Relaxed structures from a DFT study of interstitial N at the Si core of the Frank partial of vacancy type in SiC (P63mc)

They can include metastable forms and reference structures, such as a clean host or a free molecule. Learned potentials proposed many of the starting structures, and made any amorphous part.

The defect in the perfect supercell (C384NSi384, charge -3), relaxed in r2SCAN:
769
Lattice="15.992 -20.1532 0 15.992 20.1532 0 0 0 12.3107" pbc="T T T"
Si 17.772 -17.617 0.012
C 17.767 -15.716 0.001
C 10.66 -13.224 0
Si 14.214 -12.585 -0.001
C 21.325 -8.186 -0.001
Si 12.438 -7.555 -0.001
Si 17.77 -7.554 0
Si 23.101 -7.557 0
C 7.116 -5.673 -0.001
C 12.438 -5.662 0.003
C 17.768 -5.661 0.004
C 23.099 -5.663 0.004
Si 5.339 -5.052 0.004
Si 10.661 -5.039 0.002
Si 15.991 -5.037 0.003
Si 21.323 -5.038 0.003
Si 26.655 -5.039 0.003
C 15.992 -3.15 0
C 21.323 -3.151 0.001
C 26.655 -3.151 0.001
Si 3.55 -2.535 0.023
Si 19.547 -2.521 0
Si 24.879 -2.52 0
C 21.322 1.884 0
C 26.651 1.89 -0.001
Si 17.768 2.514 0
Si 23.099 2.516 0.001
C 7.111 4.418 0.001
C 12.436 4.409 0.003
C 17.766 4.407 0.004
C 23.097 4.41 0.004
C 28.427 4.423 0.001
Si 5.334 5.047 0.001
Si 10.659 5.034 0.002
Si 15.989 5.03 0.003
Si 21.321 5.031 0.003
Si 26.651 5.04 0.003
C 10.661 6.923 -0.001
C 15.991 6.917 -0.001
C 21.323 6.918 0
Si 24.876 7.556 -0.001
C 10.662 11.961 -0.001
Si 12.44 12.589 -0.001
C 12.438 14.484 0.003
Si 14.229 17.63 0.006
Si 15.091 -17.59 1.539
C 15.094 -15.702 1.541
Si 13.321 -15.099 1.541
Si 18.661 -15.105 1.54
C 13.322 -13.212 1.539
C 18.659 -13.213 1.539
Si 11.547 -12.59 1.538
Si 16.882 -12.586 1.538
C 11.55 -10.696 1.534
C 16.884 -10.692 1.535
C 22.215 -10.698 1.534
Si 7.998 -10.082 1.535
Si 13.328 -10.071 1.535
Si 18.661 -10.072 1.535
C 7.999 -8.195 1.537
C 13.327 -8.184 1.538
C 18.659 -8.184 1.538
C 23.99 -8.188 1.538
Si 9.774 -7.558 1.538
Si 15.104 -7.554 1.538
Si 20.436 -7.556 1.538
Si 25.767 -7.559 1.539
C 9.775 -5.665 1.542
C 15.102 -5.661 1.542
C 20.433 -5.662 1.543
C 25.765 -5.664 1.542
Si 7.997 -5.042 1.541
Si 13.325 -5.038 1.542
Si 18.657 -5.038 1.542
Si 23.989 -5.039 1.542
C 2.783 -3.36 1.539
C 8.001 -3.154 1.538
C 13.327 -3.15 1.538
C 18.658 -3.15 1.539
C 23.989 -3.151 1.54
C 29.319 -3.152 1.54
Si 6.219 -2.522 1.538
Si 11.55 -2.52 1.537
Si 16.881 -2.52 1.538
Si 22.213 -2.521 1.539
Si 27.545 -2.519 1.539
N 1.497 -1.344 1.533
C 6.229 -0.624 1.536
C 11.553 -0.626 1.534
C 16.883 -0.627 1.534
C 22.213 -0.627 1.534
C 27.538 -0.623 1.536
C 0.742 -0.133 1.536
Si 2.638 -0.019 1.536
Si 7.997 -0.002 1.535
Si 13.328 -0.003 1.534
Si 18.66 -0.004 1.535
Si 23.989 -0.002 1.536
Si 29.318 0.001 1.537
C 2.706 1.939 1.538
C 8 1.889 1.537
C 13.327 1.885 1.537
C 18.657 1.884 1.538
C 23.987 1.886 1.539
C 29.314 1.897 1.539
Si 4.452 2.545 1.538
Si 9.772 2.517 1.538
Si 15.103 2.514 1.538
Si 20.434 2.514 1.539
Si 25.765 2.519 1.54
C 4.457 4.441 1.541
C 9.773 4.412 1.541
C 15.1 4.407 1.542
C 20.432 4.407 1.543
C 25.762 4.414 1.542
Si 7.995 5.038 1.541
Si 13.323 5.031 1.542
Si 18.655 5.03 1.542
Si 23.987 5.035 1.542
C 7.997 6.928 1.538
C 13.325 6.918 1.539
C 18.657 6.916 1.539
C 23.988 6.922 1.539
Si 16.88 7.545 1.538
Si 22.212 7.549 1.538
Si 6.22 7.561 1.538
Si 11.548 7.551 1.538
C 11.55 9.445 1.534
C 16.883 9.436 1.534
C 22.216 9.441 1.534
Si 7.999 10.076 1.535
Si 13.327 10.064 1.535
Si 18.662 10.056 1.535
C 13.324 11.95 1.538
C 18.666 11.938 1.537
Si 20.46 12.548 1.538
Si 15.102 12.569 1.538
C 20.486 14.412 1.541
C 15.097 14.454 1.542
Si 18.718 14.989 1.54
Si 13.329 15.109 1.542
Si 16.968 17.281 1.539
Si 15.924 -20.023 3.117
C 15.954 -18.156 3.113
Si 17.772 -17.618 3.064
C 17.767 -15.717 3.08
Si 15.989 -15.099 3.084
C 10.659 -13.224 3.079
C 15.991 -13.21 3.08
C 21.325 -13.217 3.08
Si 14.214 -12.585 3.078
Si 19.547 -12.589 3.077
C 8.887 -10.704 3.074
C 14.217 -10.692 3.074
C 19.55 -10.694 3.074
Si 10.662 -10.075 3.074
Si 15.995 -10.071 3.074
Si 21.326 -10.074 3.074
C 10.662 -8.187 3.077
C 15.993 -8.183 3.076
C 21.325 -8.186 3.077
Si 7.112 -7.566 3.079
Si 12.438 -7.555 3.077
Si 17.77 -7.554 3.077
Si 23.101 -7.557 3.078
C 7.116 -5.673 3.083
C 12.438 -5.662 3.081
C 17.768 -5.661 3.082
C 23.099 -5.663 3.082
Si 5.339 -5.052 3.077
Si 10.661 -5.039 3.08
Si 15.991 -5.037 3.081
Si 21.323 -5.039 3.081
Si 26.655 -5.039 3.081
C 5.342 -3.162 3.078
C 10.663 -3.151 3.077
C 15.992 -3.15 3.078
C 21.324 -3.151 3.078
C 26.654 -3.151 3.079
Si 3.55 -2.536 3.053
Si 8.885 -2.521 3.076
Si 14.215 -2.52 3.076
Si 19.547 -2.52 3.077
Si 24.879 -2.52 3.078
C 3.585 -0.621 3.081
C 8.889 -0.626 3.074
C 14.218 -0.627 3.072
C 19.548 -0.627 3.073
C 24.875 -0.626 3.075
C 30.182 -0.62 3.093
Si 5.336 0.005 3.076
Si 10.662 -0.003 3.074
Si 15.994 -0.003 3.073
Si 21.324 -0.003 3.074
Si 26.652 -0.001 3.076
C 5.341 1.899 3.076
C 10.662 1.886 3.076
C 15.992 1.884 3.076
C 21.323 1.884 3.077
C 26.651 1.89 3.079
Si 7.109 2.522 3.077
Si 12.437 2.515 3.077
Si 17.768 2.514 3.077
Si 23.099 2.516 3.078
Si 28.428 2.525 3.08
C 7.111 4.418 3.081
C 12.436 4.409 3.081
C 17.766 4.407 3.082
C 23.097 4.41 3.082
C 28.427 4.423 3.082
Si 5.334 5.047 3.08
Si 10.659 5.034 3.08
Si 15.989 5.03 3.081
Si 21.321 5.031 3.081
Si 26.651 5.04 3.081
C 10.66 6.923 3.078
C 15.991 6.917 3.078
C 21.323 6.918 3.079
Si 14.214 7.547 3.077
Si 19.547 7.546 3.078
Si 8.884 7.556 3.077
Si 24.876 7.556 3.078
C 14.215 9.439 3.073
C 19.551 9.436 3.075
C 8.887 9.451 3.073
Si 10.663 10.073 3.074
Si 15.993 10.058 3.075
Si 21.329 10.058 3.079
C 15.991 11.94 3.079
C 21.333 11.938 3.085
C 10.662 11.961 3.077
Si 12.44 12.589 3.077
Si 17.771 12.562 3.083
C 17.771 14.441 3.084
C 12.438 14.484 3.081
Si 15.982 15.055 3.095
C 15.974 16.923 3.087
Si 14.229 17.63 3.072
Si 15.085 -17.581 4.638
C 15.09 -15.697 4.635
Si 13.317 -15.097 4.623
Si 18.655 -15.108 4.617
C 13.321 -13.212 4.618
C 18.658 -13.217 4.618
Si 11.547 -12.589 4.617
Si 16.882 -12.586 4.617
C 11.551 -10.696 4.612
C 16.884 -10.692 4.613
C 22.215 -10.698 4.613
Si 7.999 -10.081 4.614
Si 13.328 -10.072 4.613
Si 18.661 -10.072 4.613
C 8 -8.194 4.617
C 13.327 -8.184 4.615
C 18.659 -8.184 4.616
C 23.99 -8.188 4.616
Si 9.774 -7.558 4.617
Si 15.104 -7.554 4.616
Si 20.436 -7.556 4.616
Si 25.767 -7.559 4.617
C 9.774 -5.664 4.621
C 15.102 -5.661 4.62
C 20.433 -5.662 4.62
C 25.764 -5.664 4.62
Si 7.997 -5.04 4.619
Si 13.325 -5.038 4.619
Si 18.657 -5.038 4.62
Si 23.988 -5.039 4.62
C 2.66 -3.156 4.606
C 8 -3.153 4.618
C 13.327 -3.15 4.616
C 18.658 -3.15 4.617
C 23.989 -3.151 4.618
C 29.321 -3.154 4.615
Si 6.219 -2.522 4.612
Si 11.55 -2.52 4.616
Si 16.882 -2.52 4.615
Si 22.213 -2.521 4.616
Si 27.545 -2.52 4.617
C 0.873 -0.613 4.588
C 6.229 -0.626 4.616
C 11.553 -0.626 4.612
C 16.883 -0.627 4.611
C 22.212 -0.627 4.612
C 27.53 -0.624 4.62
Si 2.665 -0.003 4.589
Si 7.998 -0.003 4.615
Si 13.328 -0.003 4.612
Si 18.659 -0.004 4.612
Si 23.988 -0.002 4.614
Si 29.305 0.003 4.622
C 2.661 1.893 4.61
C 7.999 1.888 4.616
C 13.327 1.885 4.615
C 18.657 1.884 4.615
C 23.986 1.886 4.617
C 29.309 1.899 4.623
Si 4.438 2.52 4.609
Si 9.772 2.517 4.616
Si 15.103 2.514 4.616
Si 20.434 2.514 4.617
Si 25.763 2.519 4.618
C 4.44 4.419 4.617
C 9.772 4.412 4.62
C 15.101 4.407 4.62
C 20.431 4.407 4.621
C 25.761 4.414 4.62
Si 7.995 5.038 4.619
Si 13.324 5.032 4.62
Si 18.655 5.03 4.62
Si 23.986 5.035 4.62
C 7.997 6.927 4.617
C 13.325 6.919 4.617
C 18.657 6.916 4.618
C 23.988 6.922 4.618
Si 16.881 7.547 4.616
Si 22.212 7.549 4.618
Si 6.22 7.561 4.617
Si 11.549 7.552 4.616
C 11.551 9.446 4.612
C 16.884 9.438 4.613
C 22.217 9.44 4.616
Si 7.999 10.076 4.613
Si 13.328 10.066 4.613
Si 18.662 10.06 4.615
C 18.662 11.944 4.62
C 13.324 11.952 4.616
Si 15.102 12.573 4.623
Si 20.436 12.584 4.615
C 15.095 14.457 4.633
C 20.434 14.48 4.616
Si 13.327 15.109 4.62
Si 18.654 15.106 4.611
Si 16.876 17.636 4.583
Si 15.991 -20.149 6.145
Si 3.546 -2.519 6.147
C 3.545 -0.624 6.149
Si 5.325 -0.004 6.148
C 15.994 17.003 6.147
C 15.985 -18.253 6.155
Si 17.766 -17.631 6.15
C 17.764 -15.731 6.156
Si 15.99 -15.097 6.163
C 10.66 -13.224 6.156
C 15.994 -13.21 6.159
C 21.323 -13.224 6.155
Si 14.216 -12.587 6.155
Si 19.547 -12.591 6.155
C 8.888 -10.703 6.152
C 14.218 -10.693 6.151
C 19.55 -10.696 6.152
Si 10.663 -10.075 6.152
Si 15.995 -10.07 6.152
Si 21.326 -10.074 6.152
C 10.663 -8.187 6.155
C 15.993 -8.183 6.154
C 21.325 -8.186 6.154
Si 7.108 -7.56 6.155
Si 12.438 -7.555 6.155
Si 17.77 -7.554 6.155
Si 23.101 -7.557 6.155
C 7.106 -5.666 6.158
C 12.438 -5.661 6.159
C 17.768 -5.66 6.159
C 23.098 -5.663 6.159
Si 5.327 -5.04 6.155
Si 10.66 -5.038 6.158
Si 15.991 -5.037 6.158
Si 21.322 -5.038 6.159
Si 26.654 -5.04 6.159
C 5.327 -3.153 6.152
C 10.662 -3.151 6.156
C 21.323 -3.151 6.156
C 26.654 -3.152 6.157
C 15.993 -3.15 6.155
Si 8.884 -2.52 6.155
Si 14.216 -2.52 6.154
Si 19.547 -2.521 6.155
Si 24.878 -2.52 6.156
C 8.889 -0.626 6.153
C 14.218 -0.627 6.15
C 19.547 -0.627 6.15
C 24.873 -0.626 6.154
C 30.203 -0.622 6.154
Si 10.663 -0.003 6.152
Si 15.994 -0.003 6.151
Si 21.323 -0.003 6.151
Si 26.648 0 6.156
C 5.327 1.888 6.152
C 10.662 1.886 6.154
C 15.992 1.884 6.154
C 21.321 1.884 6.155
C 26.647 1.89 6.158
Si 7.103 2.517 6.153
Si 12.437 2.515 6.155
Si 17.768 2.514 6.155
Si 23.097 2.516 6.156
Si 28.423 2.525 6.158
C 7.105 4.413 6.157
C 12.436 4.409 6.159
C 17.766 4.407 6.159
C 23.096 4.41 6.159
C 28.422 4.421 6.16
Si 5.327 5.038 6.156
Si 10.659 5.035 6.158
Si 15.989 5.031 6.159
Si 21.32 5.032 6.159
Si 26.648 5.041 6.159
C 10.661 6.923 6.156
C 15.991 6.918 6.156
C 21.322 6.918 6.157
Si 19.547 7.548 6.156
Si 8.885 7.556 6.155
Si 14.215 7.55 6.155
Si 24.876 7.556 6.156
C 14.218 9.443 6.151
C 19.551 9.44 6.153
C 8.887 9.451 6.151
Si 10.664 10.073 6.152
Si 15.996 10.065 6.153
Si 21.326 10.069 6.152
C 15.996 11.95 6.158
C 10.662 11.962 6.155
C 21.325 11.957 6.155
Si 12.439 12.591 6.155
Si 17.771 12.587 6.155
C 12.436 14.486 6.159
C 17.769 14.482 6.157
Si 15.993 15.112 6.156
Si 14.219 17.634 6.153
Si 15.103 -17.627 7.694
C 15.099 -15.729 7.696
Si 13.323 -15.109 7.697
Si 18.654 -15.112 7.696
C 13.326 -13.219 7.695
C 18.658 -13.22 7.694
Si 11.549 -12.593 7.694
Si 16.884 -12.583 7.694
C 11.553 -10.698 7.69
C 16.885 -10.69 7.69
C 22.215 -10.7 7.69
Si 7.998 -10.079 7.69
Si 13.329 -10.072 7.69
Si 18.662 -10.071 7.691
C 7.998 -8.191 7.693
C 13.328 -8.184 7.693
C 18.659 -8.183 7.693
C 23.989 -8.189 7.693
Si 9.773 -7.557 7.693
Si 15.104 -7.554 7.694
Si 20.436 -7.555 7.694
Si 25.766 -7.559 7.694
C 9.771 -5.663 7.697
C 15.103 -5.66 7.698
C 20.433 -5.661 7.698
C 25.763 -5.665 7.698
Si 7.992 -5.039 7.696
Si 13.326 -5.038 7.697
Si 18.657 -5.038 7.697
Si 23.988 -5.04 7.697
C 2.663 -3.152 7.694
C 7.993 -3.151 7.693
C 13.328 -3.15 7.693
C 18.658 -3.15 7.695
C 23.988 -3.152 7.695
C 29.32 -3.152 7.695
Si 6.212 -2.521 7.693
Si 11.551 -2.52 7.693
Si 16.882 -2.52 7.693
Si 22.212 -2.521 7.694
Si 27.544 -2.52 7.695
C 0.883 -0.621 7.692
C 6.215 -0.626 7.691
C 11.555 -0.626 7.689
C 16.883 -0.627 7.689
C 22.21 -0.627 7.69
C 27.54 -0.624 7.691
Si 2.663 -0.001 7.692
Si 7.993 -0.003 7.69
Si 13.329 -0.003 7.689
Si 18.659 -0.004 7.69
Si 23.985 -0.002 7.691
Si 29.319 0.002 7.692
C 2.66 1.891 7.693
C 7.994 1.887 7.692
C 13.327 1.885 7.692
C 18.657 1.884 7.693
C 23.984 1.886 7.694
C 29.314 1.894 7.694
Si 4.437 2.517 7.693
Si 9.77 2.516 7.693
Si 15.103 2.514 7.693
Si 20.433 2.514 7.694
Si 25.759 2.52 7.695
C 4.439 4.416 7.696
C 9.77 4.411 7.697
C 15.1 4.408 7.698
C 20.431 4.407 7.698
C 25.758 4.415 7.698
Si 7.992 5.035 7.696
Si 13.324 5.033 7.697
Si 18.655 5.03 7.697
Si 23.984 5.036 7.697
C 7.996 6.926 7.694
C 13.326 6.92 7.694
C 18.657 6.917 7.694
C 23.987 6.924 7.695
Si 16.881 7.547 7.693
Si 6.219 7.558 7.693
Si 11.55 7.553 7.693
Si 22.211 7.552 7.694
C 11.553 9.448 7.689
C 16.885 9.44 7.69
C 22.215 9.446 7.69
Si 7.999 10.076 7.69
Si 13.33 10.071 7.69
Si 18.661 10.068 7.69
C 13.329 11.959 7.693
C 18.66 11.955 7.693
Si 15.107 12.59 7.694
Si 20.435 12.591 7.693
C 15.104 14.486 7.697
C 20.433 14.486 7.697
Si 13.328 15.113 7.697
Si 18.654 15.113 7.696
Si 16.877 17.633 7.695
Si 15.991 -20.149 9.24
C 15.985 -18.253 9.232
Si 17.766 -17.631 9.237
C 17.764 -15.731 9.236
Si 15.989 -15.097 9.229
C 10.659 -13.224 9.233
C 15.994 -13.21 9.23
C 21.323 -13.224 9.232
Si 14.216 -12.587 9.232
Si 19.547 -12.591 9.232
C 8.888 -10.703 9.227
C 14.218 -10.693 9.228
C 19.55 -10.696 9.228
Si 10.663 -10.075 9.228
Si 15.995 -10.07 9.229
Si 21.326 -10.074 9.229
C 10.663 -8.187 9.23
C 15.993 -8.183 9.232
C 21.325 -8.186 9.232
Si 7.108 -7.56 9.232
Si 12.438 -7.555 9.232
Si 17.77 -7.554 9.233
Si 23.101 -7.557 9.233
C 7.106 -5.666 9.235
C 12.437 -5.661 9.236
C 17.768 -5.66 9.237
C 23.099 -5.663 9.237
Si 5.327 -5.04 9.237
Si 10.66 -5.038 9.235
Si 15.991 -5.037 9.236
Si 21.323 -5.038 9.237
Si 26.654 -5.04 9.236
C 5.327 -3.153 9.235
C 10.662 -3.151 9.231
C 15.993 -3.15 9.233
C 21.323 -3.151 9.234
C 26.654 -3.152 9.234
Si 3.545 -2.519 9.241
Si 8.884 -2.52 9.231
Si 14.216 -2.52 9.232
Si 19.547 -2.521 9.233
Si 24.878 -2.52 9.233
C 3.545 -0.624 9.235
C 8.889 -0.626 9.226
C 14.218 -0.627 9.228
C 19.547 -0.627 9.229
C 24.872 -0.626 9.227
C 30.203 -0.622 9.23
Si 5.325 -0.004 9.234
Si 10.663 -0.003 9.227
Si 15.994 -0.003 9.229
Si 21.323 -0.003 9.229
Si 26.648 0 9.227
C 5.327 1.888 9.233
C 10.662 1.886 9.23
C 15.992 1.884 9.232
C 21.322 1.884 9.233
C 26.647 1.89 9.231
Si 7.103 2.517 9.233
Si 12.437 2.515 9.231
Si 17.768 2.514 9.233
Si 23.097 2.517 9.234
Si 28.423 2.525 9.231
C 7.105 4.413 9.235
C 12.436 4.409 9.236
C 17.766 4.407 9.237
C 23.096 4.41 9.237
C 28.422 4.421 9.234
Si 5.327 5.038 9.236
Si 10.659 5.035 9.235
Si 15.989 5.031 9.236
Si 21.32 5.032 9.236
Si 26.648 5.04 9.235
C 10.661 6.923 9.232
C 15.991 6.918 9.232
C 21.323 6.918 9.232
Si 19.547 7.548 9.231
Si 8.885 7.556 9.231
Si 14.215 7.55 9.232
Si 24.876 7.556 9.232
C 14.218 9.443 9.228
C 19.551 9.44 9.226
C 8.887 9.451 9.228
Si 10.664 10.073 9.229
Si 15.996 10.065 9.228
Si 21.326 10.069 9.228
C 15.995 11.95 9.229
C 10.662 11.962 9.232
C 21.325 11.957 9.23
Si 12.439 12.591 9.232
Si 17.771 12.587 9.232
C 12.436 14.486 9.235
C 17.769 14.482 9.236
Si 15.993 15.112 9.237
C 15.995 17.003 9.243
Si 14.219 17.634 9.236
Si 15.085 -17.581 10.75
C 15.089 -15.697 10.758
Si 13.317 -15.097 10.77
Si 18.655 -15.107 10.775
C 13.321 -13.211 10.771
C 18.659 -13.217 10.77
Si 11.547 -12.589 10.771
Si 16.882 -12.586 10.77
C 11.551 -10.696 10.767
C 16.884 -10.692 10.767
C 22.215 -10.698 10.766
Si 7.999 -10.081 10.766
Si 13.328 -10.072 10.768
Si 18.661 -10.072 10.768
C 8 -8.194 10.768
C 13.327 -8.184 10.77
C 18.659 -8.184 10.77
C 23.99 -8.188 10.771
Si 9.774 -7.558 10.77
Si 15.104 -7.554 10.771
Si 20.436 -7.556 10.772
Si 25.767 -7.559 10.772
C 9.774 -5.664 10.773
C 15.102 -5.66 10.775
C 20.433 -5.662 10.776
C 25.764 -5.665 10.776
Si 7.997 -5.04 10.773
Si 13.325 -5.038 10.774
Si 18.657 -5.038 10.775
Si 23.988 -5.039 10.775
C 2.66 -3.156 10.782
C 8 -3.153 10.769
C 13.327 -3.15 10.771
C 18.658 -3.15 10.772
C 23.989 -3.151 10.773
C 29.322 -3.154 10.774
Si 6.219 -2.522 10.775
Si 11.55 -2.52 10.77
Si 16.881 -2.52 10.771
Si 22.213 -2.521 10.772
Si 27.546 -2.52 10.772
C 0.873 -0.612 10.796
C 6.229 -0.626 10.765
C 11.553 -0.626 10.766
C 16.883 -0.627 10.767
C 22.212 -0.627 10.768
C 27.53 -0.624 10.762
Si 2.665 -0.003 10.795
Si 7.998 -0.003 10.766
Si 13.328 -0.003 10.767
Si 18.659 -0.004 10.768
Si 23.989 -0.002 10.768
Si 29.305 0.003 10.762
C 2.661 1.893 10.777
C 7.999 1.888 10.768
C 13.327 1.885 10.77
C 18.657 1.884 10.771
C 23.986 1.886 10.771
C 29.309 1.9 10.765
Si 4.439 2.52 10.777
Si 9.772 2.517 10.77
Si 15.103 2.514 10.771
Si 20.434 2.514 10.772
Si 25.763 2.519 10.772
C 4.44 4.42 10.775
C 9.772 4.412 10.774
C 15.101 4.407 10.775
C 20.431 4.407 10.776
C 25.761 4.414 10.775
Si 7.995 5.038 10.773
Si 13.324 5.032 10.774
Si 18.655 5.03 10.775
Si 23.986 5.035 10.775
C 7.997 6.927 10.77
C 13.325 6.919 10.771
C 18.657 6.916 10.771
C 23.988 6.922 10.772
Si 16.881 7.547 10.77
Si 22.212 7.549 10.77
Si 6.22 7.561 10.769
Si 11.549 7.552 10.77
C 11.551 9.446 10.767
C 16.884 9.438 10.766
C 22.217 9.44 10.763
Si 7.999 10.076 10.767
Si 13.327 10.066 10.768
Si 18.662 10.06 10.765
C 18.662 11.944 10.765
C 13.324 11.952 10.77
Si 15.102 12.573 10.765
Si 20.436 12.585 10.772
C 15.095 14.457 10.761
C 20.434 14.48 10.776
Si 13.327 15.109 10.773
Si 18.654 15.106 10.781
Si 16.876 17.636 10.806
Si 15.923 -20.021 12.266
C 15.954 -18.154 12.274
Si 15.989 -15.099 12.308
C 15.991 -13.21 12.309
C 21.325 -13.217 12.307
Si 19.547 -12.589 12.309
C 8.887 -10.704 12.306
C 14.217 -10.692 12.306
C 19.549 -10.694 12.306
Si 10.662 -10.074 12.306
Si 15.995 -10.071 12.307
Si 21.326 -10.074 12.306
C 10.662 -8.187 12.309
C 15.993 -8.183 12.309
Si 7.112 -7.566 12.308
C 5.342 -3.162 12.308
C 10.663 -3.151 12.309
Si 8.885 -2.521 12.309
Si 14.215 -2.52 12.309
C 3.586 -0.62 12.302
C 8.889 -0.626 12.306
C 14.218 -0.627 12.305
C 19.548 -0.627 12.306
C 24.876 -0.626 12.307
C 30.182 -0.621 12.291
Si 5.337 0.005 12.306
Si 10.663 -0.003 12.306
Si 15.993 -0.003 12.306
Si 21.324 -0.003 12.307
Si 26.653 0 12.307
C 5.341 1.899 12.309
C 10.662 1.886 12.308
C 15.992 1.884 12.309
Si 7.109 2.522 12.308
Si 12.437 2.515 12.309
Si 28.428 2.525 12.309
Si 14.214 7.548 12.309
Si 19.547 7.545 12.309
Si 8.884 7.556 12.309
C 14.215 9.439 12.306
C 19.551 9.436 12.304
C 8.887 9.451 12.306
Si 10.663 10.073 12.307
Si 15.993 10.058 12.306
Si 21.329 10.059 12.302
C 15.991 11.94 12.307
C 21.333 11.938 12.3
Si 17.772 12.562 12.304
C 17.771 14.441 12.309
Si 15.982 15.054 12.298
C 15.974 16.922 12.303
